At the r2SCAN molecular dynamics level, the recoil ejection of SiF3 from the surface of initially clean asymmetric-dimer Si(100)-p(2×2) with F added to a coverage of 13.5 × 10¹⁴ atoms/cm² (single 4.865 eV recoil event, entire SiF3 fragment knocked perpendicularly away from the surface, initially held by 1 Si–Si bond with its Si atom 1.24 Å lower than the highest atom, lateral cell area 1.18 nm², 0 K) shows an E_kin,⊥(SiF3) at t = 16.03 fs of 4.14 eV, an E_kin,⊥(SiF3) at t = 35.89 fs of 2.86 eV, an E_kin,⊥(SiF3) at t = 55.22 fs of 1.88 eV, an E_kin,⊥(SiF3) at t = 84.64 fs of 0.89 eV, an E_kin,⊥(SiF3) at t = 130.41 fs of 0.32 eV and an E_kin,⊥(SiF3) at t = 195.79 fs of 0.23 eV.